Computed values

- S substituted for the threefold-coordinated N of a dangling bond backed by three Ga, near the interface of Si3N4 with the polar faces of GaN, distance from interface 2 1.1 Å, within GaN, (000-1) N-face in contact with Si3N4: r²SCAN (remark: one site in one model; not checked against measurements) passivation reaction energy (negative if exothermic) exchanging atoms with orthorhombic S8 and N2 molecules (Fermi level at mid-gap of GaN) -1.62 eV